4H-silicon carbide, F–N complex (F_C–N_i), 4H polytype, charge +1, spin 1/2, on the hexagonal site of C, about Cs symmetry, nucleus: C with 4 Si at 1.87 to 1.90 Å, 2.53 Å from the atom with the most spin by HSE06 hybrid DFT (remark: a lower, rearranged state exists) -> principal ¹³C hyperfine value (smallest in size) 22.8 MHz, principal ¹³C hyperfine value (middle in size) 23.0 MHz, principal ¹³C hyperfine value (largest in size) 51.5 MHz, core-polarization part of the isotropic ¹³C hyperfine coupling -9.76 MHz